ωB97M-V//ωB97X-D3(BJ) gives the gas-phase dissociation AlF3(NCMe)⁺ → AlF3 + MeCN⁺ (NCMe: acetonitrile) (remark: not checked against measurements; unsure, as CCSD(T) disagrees) a dissociation energy at 0 K of 1.20 eV.

scalar-relativistic r2SCAN predicts that an isolated pair of neutral Br and Cs atoms (lowest electronic state found, classical scattering by the repulsive part of the potential, Br striking Cs at rest, by laboratory energy) (remark: not checked against measurements) has a nuclear stopping cross section (at 160 eV) of 430 eV Å², a nuclear stopping cross section (at 480 eV) of 775 eV Å², a nuclear stopping cross section (at 1601 eV) of 1380 eV Å² and a nuclear stopping cross section (at 4804 eV) of 2160 eV Å².

DFT (r2SCAN) predicts that N on O's site next to a vacancy of O in cubic Sc2O3 [Ia-3] (in the lowest form on its migration path) (remark: a rival form or path lies close; not checked against measurements) has a relaxation volume (charge +1, Fermi level at the valence band top) of 3.8 Å³ and a relaxation volume (charge +1, Fermi level at the conduction band bottom) of 5.1 Å³.

DFT (r2SCAN) predicts that the carbon-sulfur pair (C_O–S_O) in baddeleyite-type HfO2 (charge +4, at a 3-fold site of O, C1 symmetry, local vibrational mode: the highest of 3, mainly a stretch of O-C) (remark: its lab check passed, but had no case like this) has an isotope shift of the harmonic wavenumber (¹³C in place of ¹²C at the defect's C) of -31.4 cm-1 and an isotope shift of the harmonic wavenumber (¹⁸O in place of ¹⁶O at an O 1.30 Å from the defect's C) of -25.6 cm-1.

r2SCAN+rVV10 predicts that the reaction N-H* + WCl5 → N-WCl4* + HCl (first ligand exchange) on β-Si3N4(0001) with mixed NH2 (6.0 per nm²) and NH (6.0 per nm²) termination (surface cell area 1.50 nm²) (remark: this method missed its lab check on barriers; a lower path may exist) has an activation barrier (from an intermediate) of 0.53 eV, a transition-state energy (relative to the separated reactants) of -1.06 eV and a reverse barrier (from an intermediate) of 0.31 eV.

transition-state theory on r2SCAN+rVV10 predicts that the reaction Si-O + NH3 → Si-NH2 + H-O of one molecule with one Si-O bond in amorphous Si40O70 cell representing SiOₓ at x = 1.75 (for one 1.63 Å Si–O bond chosen for its low-energy transition state, attacked Si coordinated by 4 O, leaving O by 2 Si, Si–O–Si angle 137°) (remark: not checked against measurements; the glass is a bond-switching model; no tunnelling or back reaction) has a log10 of the prefactor in s⁻¹ (including the zero-point term, 900 °C) of 13.5.

DFT (r2SCAN) gives a carbon substitutional on aluminum in zinc blende AlP [F-43m, no. 216] (charge state +1) an on-site force constant of C (in any direction) of 12.5 eV/Å².

DFT (r2SCAN) predicts that a Ga atom (bonded to 5 O; 3.64 Å from the defect) at an O vacancy (charge 0; the missing O was bonded to 1 In and 2 Zn; nearest metals Zn at 1.4 Å, In at 1.7 Å, Zn at 1.8 Å, In at 3.2 Å and Zn at 3.5 Å) in amorphous InGaZnO4 (cooled at 270 K/ps) (remark: not checked against measurements; a learned potential made the glass; the structure isn't a minimum in HSE06; with the core hole its sign may differ) has an initial-state Ga 1s binding-energy shift (relative to its element's mean in the defect-free film) of 0.06 eV and an initial-state Ga 1s binding-energy shift (relative to the same atom without the defect) of 0.06 eV.

rev-vdW-DF2 gives the reaction Mo((CH3)3CN)2(N(CH3)2)2* + H* → Mo((CH3)3CN)2(N(CH3)2)* + HN(CH3)2* on Mo(110) precovered with 4.6 H per nm² (1.75 nm² surface supercell) (remark: the barrier may be too low, as DFT didn't follow the whole path; DFT didn't follow the whole path) a Mo-N distance in the transition state (breaking bond) of 2.28 Å, a N-H distance in the transition state (forming bond) of 1.33 Å, a magnitude of the transition state's imaginary frequency (rigid slab) of 1115 cm-1, a net Bader charge on the adsorbate in the transition state of -1.40 e and a zero-point correction to the forward barrier of -0.01 eV.

rev-vdW-DF2 predicts that atomic P adsorbed on Si-terminated IrSi(011) (axes b < a < c) (remark: this method missed its lab check) has a formation energy (against PH3(g) and H2(g)) of -0.79 eV.

harmonic transition-state theory on optB88-vdW//rev-vdW-DF2 predicts that dissociation of adsorbed CH2OH into CHOH* and H* on Si-terminated Mo5Si3(110) (remark: the same calculation in rev-vdW-DF2 missed its lab check on barriers; the barrier may be too low, as DFT didn't follow the whole path) has a log10 of the forward rate constant in s⁻¹ (200 °C) of 7.1, a log10 of the forward rate constant in s⁻¹ (300 °C) of 8.2, a log10 of the forward rate constant in s⁻¹ (400 °C) of 9.0 and a log10 of the backward rate constant in s⁻¹ (300 °C, per site at unit coverages) of 7.8.

r2SCAN+rVV10 gives the reaction MoCl5 → MoCl4* + Cl* at a full inhibitor layer of acetylacetone (enol) (bound by Hacac → C5H7O2* + ½ H2; 2.7 per nm²), less one molecule per cell, on bare Cu(111) surface (1.48 nm² surface unit cell) (remark: an unconfirmed saddle) a reacting Mo-Cl distance at the transition state of 3.57 Å, a reacting Mo-Cu distance at the transition state of 2.53 Å and a reacting Cl-Cu distance at the transition state of 2.50 Å.

CCSD(T)//ωB97X-D3(BJ) predicts that gaseous HfF2(NMe2) (name: (dimethylamido)difluorohafnium) (remark: not checked against measurements) has a vertical ionization energy of 7.01 eV, an adiabatic ionization energy of 6.83 eV, a vertical electron affinity of 0.80 eV, an adiabatic electron affinity of 0.86 eV and an anion vertical detachment energy of 0.90 eV.

harmonic transition-state theory on optB88-vdW//rev-vdW-DF2 predicts that the reaction Rh(C2H4)2(acac)* → Rh(CH3C(O)CHC(CH2)O)(C2H4)2* + H* on Rh(211) (acac: acetylacetonate) (remark: the same calculation in rev-vdW-DF2 missed its lab check on barriers) has a log10 of the forward rate constant in s⁻¹ (200 °C) of 9.0, a log10 of the forward rate constant in s⁻¹ (300 °C) of 9.5, a log10 of the forward rate constant in s⁻¹ (400 °C) of 10.0, a log10 of the backward rate constant in s⁻¹ (300 °C, per site at unit coverages) of -2.8 and a log10 of the reaction probability per collision from the gas (300 °C) of 0.0.

optB88-vdW//rev-vdW-DF2 gives an atomic chlorine overlayer on the silicon-terminated (210) face of TiSi (unit cell with b < c < a) (0.97 nm² surface supercell) (remark: not checked against measurements) a mean formation energy per adsorbate (8.2 per nm², against Cl2(g)) of -2.04 eV and a mean formation energy per adsorbate (10.3 per nm², against Cl2(g)) of -1.79 eV.

r2SCAN+rVV10//rev-vdW-DF2 predicts that the decomposition of surface-bound CH2CNCH2 to surface-bound CH2NC and CH2 on silicon-terminated CoSi2(111) (remark: the same calculation in rev-vdW-DF2 missed its lab check) has an activation barrier from the adsorbed reactant of 0.57 eV.

DFT (r2SCAN) gives an O atom (bonded to 1 Ga and 3 Zn; 2.74 Å from the defect) at an O vacancy (charge +2; the missing O was bonded to 2 Ga and 2 Zn; nearest metals Ga at 1.8 Å, Ga at 2.4 Å, Zn at 2.5 Å, Zn at 2.8 Å and Zn at 2.8 Å) in amorphous gallium zinc oxide with an atomic Ga:Zn ratio of 1:1 (remark: such values missed their lab check; a learned potential made the glass; includes a lasting rearrangement of the glass) a quadrupole coupling C_Q of ¹⁷O of 2.47 MHz and a field-gradient asymmetry η of 0.45.

rev-vdW-DF2 predicts that SiH3OC(CH3)(CHC(CH3)(O))* → acac* + SiH3* on Co(0001) (acac: acetylacetonate) (remark: not checked against measurements; a lower, chelated state may have been missed) has a reaction energy (each species adsorbed separately) of -1.91 eV.

RPBE on r2SCAN geometries predicts that an extra Mg atom in amorphous TiSi (relaxed from the largest voids, mean over sites) (remark: the same calculation in r2SCAN missed its lab check; a learned potential made the glass; single hops understate the barrier to diffusion) has a barrier of the easiest single hop of 1.10 eV and a solution energy at the easiest hop's saddle (against bulk Mg) of 2.16 eV.

r2SCAN+rVV10 predicts that polar orthorhombic (Pca21) ZrO2 with Y on 6.25% of the cation sites and Nb on 6.25% of the cation sites (stress-free, Zr28Y2Nb2O64 SQS supercell, one configuration) has a volume per cation site of 34.04 Å³ and a mean polar displacement of the anions from their fluorite sites of 0.285 Å.

harmonic transition-state theory on rev-vdW-DF2 predicts that the Langmuir–Hinshelwood step TiBr4* + H* → TiBr3* + HBr* on the Al-terminated (110) face of γ-TiAl (remark: this method missed its lab check on barriers; only an estimate, as no saddle converged) has a log10 of the forward rate constant in s⁻¹ (200 °C, per site at unit coverages) of -7.0, a log10 of the forward rate constant in s⁻¹ (300 °C, per site at unit coverages) of -3.3, a log10 of the forward rate constant in s⁻¹ (400 °C, per site at unit coverages) of -0.6 and a log10 of the backward rate constant in s⁻¹ (300 °C, per site at unit coverages) of 12.1.

r2SCAN+rVV10 gives the reaction Ti(NMe2)4 → Ti(NMe2)3* + NMe2* (Ti(NMe2)4 = tetrakis(dimethylamido)titanium) on amorphous TiO2 surface bearing 4.1 OH groups per nm² (1.46 nm² surface unit cell) (remark: not checked against measurements; one patch of a glass that a learned potential made) a reaction energy (from the separated reactants to the adsorbed products, with the surface annealed) of -1.90 eV.

r2SCAN on r2SCAN+rVV10 geometries predicts that the reaction Si-C + H2O → Si-OH + H-C of one molecule with one Si-C bond in amorphous SiBCN with 8% H (modelled as Si28B24N54C8H10) (at one 1.93 Å bond picked for a low transition state, with the attacked Si bonded to 3 N and 1 C, and the leaving C to 2 B and 2 Si at angles of 95°, 112° and 129° to the bond) (remark: not checked against measurements; the glass is a bond-switching model; this glass's gap and easiest reactions may be those of defects) has an energy of the molecule beside the bond before it reacts (relative to the free gas and the empty glass) of -0.50 eV.

detailed balance with unit sticking on RPBE//rev-vdW-DF2 gives CH3NH2 surface species on an WSi2(112) slab (tetragonal, Si-terminated) (remark: the same calculation in rev-vdW-DF2 missed its lab check on binding energies) a log10 of the desorption rate constant in s⁻¹ (200 °C) of 9.7, a log10 of the desorption rate constant in s⁻¹ (300 °C) of 10.9 and a log10 of the desorption rate constant in s⁻¹ (400 °C) of 11.7.

hybrid DFT (HSE06) predicts that an O vacancy near the interface of SiO2 on the polar faces of 4H-SiC (3.8 Å into the amorphous SiO2 from interface 2, the C face, (000-1), of 4H-SiC against SiO2, at a site bonded to 2 Si) (remark: one site in one model; this method missed its lab check) has an effective correlation energy U (charge +1) of -1.32 eV.

rev-vdW-DF2 on r2SCAN+rVV10 geometries predicts that a single Ir adatom on suspended single-layer 1H-MoS2 containing one S vacancy in its upper face, at 6% biaxial tension (remark: not checked against measurements) has a barrier to pass through the sheet from where it lands (from above) of 1.44 eV and a barrier to pass through the sheet from where it lands (from below) of 0.89 eV.

rev-vdW-DF2 with spin-orbit coupling gives an 8-layer stack of BN in Ab Bc Ca Ab Bc Ca Ab Bc stacking (stacking sequence read from the bottom up, capital letters denote anions) (remark: not checked against measurements) a mean electrostatic potential at layer 2's atoms minus layer 1's (from the bottom) of 163.1 mV, a mean electrostatic potential at layer 3's atoms minus layer 2's (from the bottom) of 143.4 mV, a mean electrostatic potential at layer 4's atoms minus layer 3's (from the bottom) of 142.4 mV, a mean electrostatic potential at layer 5's atoms minus layer 4's (from the bottom) of 142.2 mV, a mean electrostatic potential at layer 6's atoms minus layer 5's (from the bottom) of 141.9 mV and a mean electrostatic potential at layer 7's atoms minus layer 6's (from the bottom) of 140.0 mV.

r2SCAN molecular dynamics gives a recoil event initiated on the oxygen sublattice of Al2O3 (corundum-type, 190-atom simulation cell at 0 K, primary knock-on atom bonded to 4 Al, launched ~3° from directly away from one bonded neighbour and 45° from directly towards another, 60° from [0001], aimed to miss the O atom 4.5 Å ahead by 1.0 Å) (remark: not checked against measurements) an energy stored in the relaxed damage (after a recoil of 35.7 eV) of 11.67 eV.

LDA on r2SCAN+rVV10 geometries gives a shorted capacitor of polar (Pca21) Hf0.5Zr0.5O2 (001) between W(110) electrodes (8 cation planes thick, ordered alloy, bcc W strained to fit the film, abrupt single-domain model, polarization counted from cubic fluorite, with 1/2 O removed and 1/2 N added for each outermost cation at its top interface, polarized toward the top interface) (remark: the same calculation in HSE06 missed its lab check) an electron barrier (interface that the polarization points away from) of 1.22 eV, an electron barrier (interface that the polarization points toward) of 0.95 eV, a hole barrier (interface that the polarization points away from) of 2.77 eV and a hole barrier (interface that the polarization points toward) of 3.04 eV.

r2SCAN+rVV10//rev-vdW-DF2 predicts that MoOI4 adsorbed on tetragonal MoSi2(110) with mixed Mo/Si termination (remark: the same calculation in rev-vdW-DF2 missed its lab check) has an adsorption energy (negative if bound) of -6.81 eV and a formation energy (against Mo(s), HI(g), H2O(g) and H2(g)) of -7.71 eV.

r2SCAN+rVV10 gives polar Pca2₁ Hf0.5Zr0.5O2 containing La on 12.5% of cation sites together with compensating O-site vacancies on 3.12% of O sites (stress-free, Hf14Zr14La4O62 SQS supercell, one configuration) an effective coordination number of La of 7.1, a mean bond length of La of 2.430 Å, an effective coordination number of Hf of 6.6, a mean bond length of Hf of 2.131 Å, an effective coordination number of Zr of 6.2 and a mean bond length of Zr of 2.131 Å.

r2SCAN-D4//ωB97X-D3(BJ) gives the gas-phase dissociative electron attachment e⁻ + PCl2(NHMe) → PCl2 + NHMe⁻ (remark: not checked against measurements) a thermochemical threshold energy at 0 K of 2.78 eV.